According to PBEsol, Cr2ZrS4 (space group C2/m) (spins alternating (010) planes) has an average volume per atom of 16.6 Å³ per atom. At the PET-OMat-S (machine-learned potential) level, monoclinic Ge$_{5}$Si$_{5}$C$_{2}$ (space group Cm) (under uniaxial strain of +1.6% in the [010] direction) shows an average volume per atom of 18.0 Å³ per atom.